DFT results

With r2SCAN+U+rVV10 shifted to the HSE06 gap, we obtain for ScInCrCl6 [C2] a refractive index at 589 nm (at 25° from a) of 1.88, a refractive index at 589 nm (along b) of 1.91 and a refractive index at 589 nm (at 28° from c) of 1.93. Calculations on V<sub>2</sub>Si<sub>4</sub>O<sub>11</sub> [P-1] with r2SCAN+U shifted to the HSE06 gap yield a refractive index at 589 nm (at 37° from b) of 1.68, a refractive index at 589 nm (at 31° from a) of 1.75 and a refractive index at 589 nm (at 18° from c) of 1.83. Calculations on KTP-type KGeO(PO<sub>4</sub>) with r2SCAN shifted to the HSE06 gap yield a refractive index at 589 nm (along a) of 1.66, a refractive index at 589 nm (along b) of 1.67 and a refractive index at 589 nm (along c) of 1.67. In the lab, it shows a refractive index of 1.6732 (at 589 nm, greatest principal value) and a refractive index of 1.6585 (at 589 nm, least principal value). With r2SCAN+rVV10 shifted to the HSE06 gap, we obtain for C7H9NO [P21/c] a refractive index at 589 nm (at 14° from a) of 1.64, a refractive index at 589 nm (along b) of 1.77 and a refractive index at 589 nm (at 17° from c) of 1.90. Calculations on SrZn<sub>2</sub>N<sub>2</sub> [P-3m1] with r2SCAN shifted to the HSE06 gap yield a refractive index at 589 nm (across c) of 2.74 and a refractive index at 589 nm (along c) of 2.82. With r2SCAN+rVV10 shifted to the HSE06 gap, we obtain for C<sub>12</sub>H<sub>12</sub>Br<sub>2</sub>CuN<sub>2</sub>O<sub>3</sub> [P-1] a refractive index at 589 nm (at 20° from a) of 1.58, a refractive index at 589 nm (at 50° from c) of 1.86 and a refractive index at 589 nm (at 29° from b) of 2.01. With r2SCAN+rVV10 shifted to the HSE06 gap, we obtain for C<sub>14</sub>H<sub>13</sub>N<sub>3</sub>O<sub>3</sub> [Cc] a refractive index at 589 nm (at 17° from c) of 1.63, a refractive index at 589 nm (along b) of 2.10 and a refractive index at 589 nm (at 43° from a) of 2.50. With r2SCAN shifted to the HSE06 gap, we obtain for Li2CeO3 [Cmmm] a refractive index at 589 nm (along a) of 2.00, a refractive index at 589 nm (along b) of 1.85 and a refractive index at 589 nm (along c) of 2.08. With r2SCAN shifted to the HSE06 gap, we obtain for Li2Al2SeS3 [C2] a refractive index at 589 nm (at 29° from a) of 2.11, a refractive index at 589 nm (along b) of 2.12 and a refractive index at 589 nm (at 57° from c) of 2.14. Calculations on CsNa<sub>2</sub>SbBr<sub>6</sub> [R3] with r2SCAN+rVV10 shifted to the HSE06 gap yield a refractive index at 589 nm (across c) of 2.06 and a refractive index at 589 nm (along c) of 2.05. With r2SCAN shifted to the HSE06 gap, we obtain for TlHgZrF<sub>7</sub> [Cmcm] a refractive index at 589 nm (along a) of 1.67, a refractive index at 589 nm (along b) of 1.67 and a refractive index at 589 nm (along c) of 1.65. Calculations on Na2GaAlTe4 [I-4] with r2SCAN+rVV10 shifted to the HSE06 gap yield a refractive index at 589 nm (across c) of 2.71 and a refractive index at 589 nm (along c) of 2.64. Calculations on C5H6N2OS [P21/c] with r2SCAN+rVV10 shifted to the HSE06 gap yield a refractive index at 589 nm (at 41° from a) of 1.59, a refractive index at 589 nm (along b) of 2.06 and a refractive index at 589 nm (at 41° from c) of 2.11. With r2SCAN+rVV10 shifted to the HSE06 gap, we obtain for Tl<sub>4</sub>CePu<sub>3</sub>S<sub>8</sub> [R-3m] a refractive index at 589 nm (across c) of 2.68 and a refractive index at 589 nm (along c) of 2.48. With r2SCAN+rVV10 shifted to the HSE06 gap, we obtain for C13H5F5O2 [P21] a refractive index at 589 nm (nearly perpendicular to the bc plane) of 2.00, a refractive index at 589 nm (at 4° from c) of 2.27 and a refractive index at 589 nm (along b) of 2.29. Calculations on guanine (C<sub>5</sub>H<sub>5</sub>N<sub>5</sub>O) [P2<sub>1</sub>/c] with r2SCAN+rVV10 shifted to the HSE06 gap yield a refractive index at 589 nm (at 24° from a) of 1.52, a refractive index at 589 nm (at 17° from c) of 2.09 and a refractive index at 589 nm (along b) of 2.13. With r2SCAN+rVV10 shifted to the HSE06 gap, we obtain for P2O3 [P21] a refractive index at 589 nm (at 26° from c) of 1.82, a refractive index at 589 nm (along b) of 1.92 and a refractive index at 589 nm (at 13° from a) of 2.01. With r2SCAN shifted to the HSE06 gap, we obtain for EuYCuSeS<sub>2</sub> [Cmcm] a refractive index at 589 nm (along a) of 2.44, a refractive index at 589 nm (along b) of 2.49 and a refractive index at 589 nm (along c) of 2.47. Calculations on Na<sub>2</sub>SO<sub>3</sub> [P-3] with r2SCAN shifted to the HSE06 gap yield a refractive index at 589 nm (across c) of 1.65 and a refractive index at 589 nm (along c) of 1.56. Experiment gives Na2SO3 (P-3) a refractive index of 1.565 (hexagonal, at 589 nm, in the basal plane) and a refractive index of 1.515 (at 589 nm, along c, 298 K). Calculations on Rb<sub>3</sub>TiCl<sub>6</sub> [C2/c] with r2SCAN+U+rVV10 shifted to the HSE06 gap yield a refractive index at 589 nm (at 31° from c) of 1.72, a refractive index at 589 nm (along b) of 1.72 and a refractive index at 589 nm (at 41° from a) of 1.73. With r2SCAN+U shifted to the HSE06 gap, we obtain for Mg14AlCrO16 [Pmmm] a refractive index at 589 nm (along a) of 1.75, a refractive index at 589 nm (along b) of 1.68 and a refractive index at 589 nm (along c) of 1.75. Calculations on K<sub>3</sub>Pb<sub>2</sub>TaS<sub>6</sub> [C2/m] with r2SCAN+rVV10 shifted to the HSE06 gap yield a refractive index at 589 nm (perpendicular to the ab plane) of 2.57, a refractive index at 589 nm (along b) of 4.22 and a refractive index at 589 nm (along a) of 4.43. Calculations on NpI<sub>4</sub>Cl [I4/m] with r2SCAN+rVV10 shifted to the HSE06 gap yield a refractive index at 589 nm (across c) of 2.13 and a refractive index at 589 nm (along c) of 2.06. With r2SCAN+rVV10 shifted to the HSE06 gap, we obtain for PbInSe<sub>2</sub>Br [P2<sub>1</sub>/m] a refractive index at 589 nm (nearly perpendicular to the bc plane) of 2.78, a refractive index at 589 nm (at 9° from c) of 3.01 and a refractive index at 589 nm (along b) of 3.32.